DFT results

[r2SCAN+U+rVV10] triclinic VCrF8 in P-1: ΔE_f = -2.9 eV atom⁻¹
[r²SCAN] Mn2Pd4As in P-4m2: K_0 = 127 GPa
[r2SCAN+DMFT at 600 K, paramagnetic] triclinic MnZnN2 in P1, double counting: following, bands: r2scan, kelvin: 600: paramagnetic DMFT band gap = 0.0 eV, DMFT persistent local moment = 3.41 Bohr magnetons, DMFT instantaneous local magnetic moment = 3.66 Bohr magnetons
[rev-vdW-DF2] trigonal SnGeTe3 in P-31m: computed band-gap energy = 0.0 eV